Simulation summary

With BLYP, we obtain for SbFeO3 (Pm) (remark: not the ground state) a maximum atom-resolved spin moment of 3.924 Bohr magnetons.
Calculations on ordered CuSn0.5Si0.5O3 (Pmm2, orthorhombic) (sheared by +2.25% between the [100] and [010] axes) with PBEsol+SOC (remark: not the ground state) yield a maximum atom-resolved spin moment of 0.600 Bohr magnetons and a largest orbital moment magnitude on any atom of 0.064 Bohr magnetons.